Simulation summary

DFT (r2SCAN) predicts that Sc3SiN2 (P63/mmc) has an E_form of -1.65 eV per atom.

r2SCAN+U predicts that Ba3CdCo2O6 (C2) (temperature: 300) has a four-phonon contribution to the total scattering rate of heat-carrying phonons at room temperature (BTE, r2SCAN+U) of 17.0 % and a Λ50 (r2SCAN+U phonon BTE, 300 K) of 19.5 nm.

isotropic Eliashberg theory in r2SCAN predicts that Zr6TiN6H2 (R-3m) has an isotropic Eliashberg Tc of 10.0 K.

r2SCAN+rVV10 gives Ge4S5 (Immm) a ρ of 4.30 g/cc, an energy above the lowest-energy combination of other phases of 145 meV/atom, an atomization energy per atom of 3.70 eV per atom and a DOS at EF of 0.36 per eV per atom.

r2SCAN+rVV10 predicts that ordered Zn6Ga0.5Al1.5Sb4Te5 (P21) has a bulk modulus of 52 GPa.

HSE06 with spin-orbit coupling predicts that La3Sb5Te12 (R3m) has a HSE06 band gap including spin-orbit coupling of 0.18 eV, a VB-edge spin splitting Δv from HSE06 of 105 meV, a linear spin-splitting coefficient at the valence band maximum (HSE06) of 2.52 eV Å, a Rashba character of the spin texture around the valence band maximum in HSE06 of 100 %, a fraction of the valence-band-edge spin texture along a single axis (HSE06) of 50 % and a HSE06-calculated overall uniaxial share of spin polarisation at the valence band edge of 50 %.

DFT (r2SCAN) gives a (331)-oriented surface of ScIr2In (Fm-3m) an E_vac − EF of 3.94 eV.

hybrid DFT (HSE06) gives KYMg4S6 (R-3m) a computed band gap of 3.70 eV.

DFT (r2SCAN) gives a (11-22)-oriented surface of hexagonal TiB2 an E_vac − EF of 4.33 eV. In experiments on TiB2 (P6/mmm), the work function is 4.08 eV (extrapolated to 0 K from linear high-temperature dependence).

r2SCAN+rVV10 gives AgAuHg (Ama2) a mean atomic volume of 18.3 A^3/atom.

r2SCAN+rVV10 gives WTe (P63/m) a G-modulus of 13 GPa and a Young modulus of 34 GPa.

DFT (r2SCAN) gives Li3Pt4Ge (I4/mmm) a bulk modulus of 151 GPa.

hybrid DFT (HSE06) predicts that LiBaIrF6 (F-43m) has a computed minimum direct energy gap of 4.62 eV.

r2SCAN+rVV10 gives AgAuAs2Te2 (P21/c) a magnetic moment of 0.00 μ_B/atom.

DFT (r2SCAN) predicts that YBiAl2O6 (Pmc21) has an E_form of -2.94 eV per atom.

DFT (r2SCAN) gives Mg2MnTi3O8 (R3m) (remark: metallic, and in good metals electrons carry most of the heat) a Debye-averaged speed of sound of 4.55 km/s, a highest acoustic velocity v_max over all propagation directions of 8.51 km/s, a min. single-crystal sound speed (all directions) of 3.39 km/s, a longitudinal acoustic impedance of the polycrystalline aggregate of 32.7 MRayl and a Cahill's glass limit of the phonon thermal conductivity at room temperature of 1.38 W/(m K).

DFT (r2SCAN) gives Sc2Rh4O9 (P-3c1) a bulk modulus of 226 GPa.

DFT (r2SCAN) gives CaZn2OS2 (P3m1) a computed minimum direct energy gap of 2.97 eV.

Meep, on r2SCAN with the gap of HSE06 gives TiTaSbO6 (C2) a metalens zone efficiency at 532 nm of 52 %.

DFT (r2SCAN) predicts that Ba3Au4Ga4 (Immm) has a magnetic moment of 0.00 μ_B/atom.

DFT (r2SCAN) predicts that a (10-12)-oriented surface of 4H-SiC (remark: may be polar) has an E_surf of 3.65 J m-2. Experiment gives SiC (phase not stated) a mean surface energy of 2.8 J/m² (ceramic).

DFT (PBEsol) gives Os2TaGa (Fm-3m) a magnetic moment of 0.00 μ_B/atom.

Boltzmann equation in the hybrid HSE06, with In's mass set to 63.5 gives chalcopyrite CuInS2 (I-42d) (temperature: 300, mass of: In, mass: 63.5) a κC/(κP + κC) at room temperature (phonon BTE, HSE06, mass substitution on one element) of 2.22 %, a proportion of heat-carrying phonon scattering due to 4-phonon interactions at room temperature (Peierls-Boltzmann equation, HSE06 hybrid functional, one element assigned a different mass) of 18.2 %, a 50% heat accumulation mean free path Λ50 at room temperature from the Boltzmann transport equation (HSE06, mass substitution on one element) of 182.3 nm, a HSE06 phonon BTE thermal conductivity in the a direction at room temperature with a modified mass for one atomic species of 7.03 W/(m K), a κL along b at room temperature (BTE, HSE06, one element's mass modified) of 7.03 W/(m K) and a κ_lat,c (300 K, BTE, HSE06, mass substitution on one element) of 7.53 W/(m K).

the Bethe-Salpeter equation (on r2SCAN's bands) predicts that MoO3 (R3c) (gap: G0W0) has a BSE binding energy of the lowest singlet exciton of 0.711 eV, an energy separation from S1 to the first bright excitonic state of 108 meV, an offset above S1 of the lowest singlet exciton that is not optically dark of 66 meV, a total oscillator strength f_tot of the first bright exciton of 0.15 per nm³, a f_osc (first bright exciton, optimal polarization) of 0.2 per nm³ and an exciton singlet–triplet splitting of 480.1 meV.